Formula, Space group, Case, Method, "Nearest-neighbour I–Al distance, charge state 0 [Å]", Magnitude of the I displacement from its lattice site for defect charge 0 [Å]
AlSb, F-43m, I on Sb's site, r2SCAN+rVV10, 2.87, 0.14